According to transition-state theory on rev-vdW-DF2//r2SCAN+rVV10, the reaction ZnEt2 → ZnEt* + Et* (ZnEt2 = diethylzinc) on a-Al2O3 (7.2 OH/nm²) (10 Pa gas pressure, 1.11 nm² cell) (remark: this method missed its lab check on sticking probabilities; a higher saddle may lie on the way; a lower path may exist; one patch of a glass that a learned potential made; other bonds change too; the slab has a lower form; with estimated vibrations) has a log10 of the rate constant of the reaction from the adsorbed state in s⁻¹ (250 °C) of -0.2. According to transition-state theory on rev-vdW-DF2//r2SCAN+rVV10, the reaction [C5H7O2]* + MoO2Cl2 → Cl* + [C5H7O2]MoO2Cl* at a full inhibitor layer of acetylacetone (enol) (bound by Hacac + OH* → C5H7O2* + H2O; 2.0 per nm²), less one molecule per cell, on amorphous TiO2 with 4.1 OH per nm² (1.46 nm² cell, gas at 10 Pa) (remark: not checked against measurements; one patch of a glass that a learned potential made; with estimated vibrations) has a log10 of the rate constant of the reaction from the adsorbed state in s⁻¹ (400 °C) of 4.5.